AMSET without the carriers' screening of phonons (r²SCAN's bands fitted to HSE06's, with spin-orbit coupling) run on Ag3Au3Ge10P12 in C2 finished: n-type carrier mobility at 900 K computed with AMSET = 205 cm²/Vs, maximum n-type power factor at 900 K (AMSET) = 63.7 μW/(cm K²), AMSET thermopower at n = 10¹⁹ cm⁻³ and T = 900 K = -366 μV/K, peak dimensionless figure of merit for electron carriers at 900 K with an assumed phonon thermal conductivity κph = 2.47, μe (AMSET, 900 K, second-best axis) = 207 cm²/Vs, polar optical phonon scattering rate of electrons in the pure crystal at 900 K = 26.1 per ps
AMSET without the carriers' screening of phonons (r²SCAN's bands fitted to HSE06's, with spin-orbit coupling) run on W₃Te₄Se₂ in C2/c, No. 15, temperature: 900, bands: hse06, carriers: electrons, doping: 19 finished: n-type carrier mobility at 900 K computed with AMSET = 82 cm²/Vs, μe (AMSET, 900 K, second-best axis) = 94 cm²/Vs, relative contribution of polar optical phonons to electron scattering in the pure crystal at 900 K = 72 %, polar optical phonon scattering rate of electrons in the pure crystal at 900 K = 16.5 per ps, electron mobility at n = 10¹⁹ cm⁻³ and 900 K (AMSET) = 48 cm²/Vs, σ (AMSET, ne = 10¹⁹ cm⁻³, T = 900 K) = 76 S/cm
AMSET without the carriers' screening of phonons (r²SCAN's bands fitted to HSE06's, with spin-orbit coupling) run on mercury sulfide in C2/c, No. 15, temperature: 900, bands: hse06, carriers: electrons, doping: 19 finished: n-type carrier mobility at 900 K computed with AMSET = 8 cm²/Vs, μe (AMSET, 900 K, second-best axis) = 9 cm²/Vs, relative contribution of polar optical phonons to electron scattering in the pure crystal at 900 K = 93 %, polar optical phonon scattering rate of electrons in the pure crystal at 900 K = 503.2 per ps, electron mobility at n = 10¹⁹ cm⁻³ and 900 K (AMSET) = 8 cm²/Vs, σ (AMSET, ne = 10¹⁹ cm⁻³, T = 900 K) = 13 S/cm
AMSET without the carriers' screening of phonons (r²SCAN's bands fitted to HSE06's, with spin-orbit coupling) run on Sn₃GeSe₄ in Pm, No. 6, temperature: 900, bands: hse06, carriers: electrons, doping: 19 finished: n-type carrier mobility at 900 K computed with AMSET = 46 cm²/Vs, μe (AMSET, 900 K, second-best axis) = 43 cm²/Vs, relative contribution of polar optical phonons to electron scattering in the pure crystal at 900 K = 92 %, polar optical phonon scattering rate of electrons in the pure crystal at 900 K = 111.9 per ps, electron mobility at n = 10¹⁹ cm⁻³ and 900 K (AMSET) = 44 cm²/Vs, σ (AMSET, ne = 10¹⁹ cm⁻³, T = 900 K) = 70 S/cm
AMSET without the carriers' screening of phonons (r²SCAN's bands fitted to HSE06's, with spin-orbit coupling) run on wurtzite gallium phosphide, temperature: 900, bands: hse06, carriers: electrons, doping: 19 finished: n-type carrier mobility at 900 K computed with AMSET = 64 cm²/Vs, μe (AMSET, 900 K, second-best axis) = 71 cm²/Vs, relative contribution of polar optical phonons to electron scattering in the pure crystal at 900 K = 68 %, polar optical phonon scattering rate of electrons in the pure crystal at 900 K = 54.8 per ps, electron mobility at n = 10¹⁹ cm⁻³ and 900 K (AMSET) = 49 cm²/Vs, σ (AMSET, ne = 10¹⁹ cm⁻³, T = 900 K) = 79 S/cm
AMSET without the carriers' screening of phonons (r²SCAN's bands fitted to HSE06's, with spin-orbit coupling) run on Sn₃SeS₂ in Pnma, No. 62, temperature: 900, bands: hse06, carriers: electrons, doping: 19 finished: n-type carrier mobility at 900 K computed with AMSET = 42 cm²/Vs, μe (AMSET, 900 K, second-best axis) = 47 cm²/Vs, relative contribution of polar optical phonons to electron scattering in the pure crystal at 900 K = 96 %, polar optical phonon scattering rate of electrons in the pure crystal at 900 K = 133.2 per ps, electron mobility at n = 10¹⁹ cm⁻³ and 900 K (AMSET) = 40 cm²/Vs, σ (AMSET, ne = 10¹⁹ cm⁻³, T = 900 K) = 64 S/cm
AMSET without the carriers' screening of phonons (r²SCAN's bands fitted to HSE06's, with spin-orbit coupling) run on Th₂Ni₂InBi in I4̄2d, No. 122, temperature: 900, bands: hse06, carriers: electrons, doping: 19 finished: n-type carrier mobility at 900 K computed with AMSET = 129 cm²/Vs, μe (AMSET, 900 K, second-best axis) = 122 cm²/Vs, relative contribution of polar optical phonons to electron scattering in the pure crystal at 900 K = 95 %, polar optical phonon scattering rate of electrons in the pure crystal at 900 K = 26.4 per ps, electron mobility at n = 10¹⁹ cm⁻³ and 900 K (AMSET) = 125 cm²/Vs, σ (AMSET, ne = 10¹⁹ cm⁻³, T = 900 K) = 2317 S/cm
AMSET without the carriers' screening of phonons (r²SCAN's bands fitted to HSE06's, with spin-orbit coupling) run on AuAlTe₂ in Ibam, No. 72, temperature: 900, bands: hse06, carriers: electrons, doping: 19 finished: n-type carrier mobility at 900 K computed with AMSET = 137 cm²/Vs, μe (AMSET, 900 K, second-best axis) = 150 cm²/Vs, relative contribution of polar optical phonons to electron scattering in the pure crystal at 900 K = 97 %, polar optical phonon scattering rate of electrons in the pure crystal at 900 K = 44.5 per ps, electron mobility at n = 10¹⁹ cm⁻³ and 900 K (AMSET) = 98 cm²/Vs, σ (AMSET, ne = 10¹⁹ cm⁻³, T = 900 K) = 157 S/cm